{"compound": "tetragonal Rh3YAs", "space_group": "I4mm, no. 107", "method": "DFT (r2SCAN)", "average Bader volume per Y atom [Å^3]": 14.8, "average Bader volume per Rh atom [Å^3]": 18.4, "average Bader volume per As atom [Å^3]": 16.1}